{"formula": "Ge2H6O2Se", "sg": "Cmcm", "xc": "rVV10", "hole effective mass (harmonic mean over directions) [m₀]": 2.142, "G_Hill [GPa]": 4.04, "VRH-averaged elastic modulus E [GPa]": 10.97, "Voigt-Reuss-Hill Poisson ratio ν_VRH": 0.356}